Sc6FeRu5 in Immm; r²SCAN; formation energy: -0.48 eV/atom
Cl₄H₄NTl in I4₁/a, No. 88; r2SCAN+rVV10 shifted to the HSE06 gap; onset of direct absorption at 1 per μm: 3.76 eV; theoretical onset above band gap: 0.04 eV; onset of direct absorption at 10 per μm: 4.12 eV; direct absorption at 589 nm: 0.00 per μm; efficiency of an ideal solar cell 0.5 μm thick by direct absorption: 0.4 %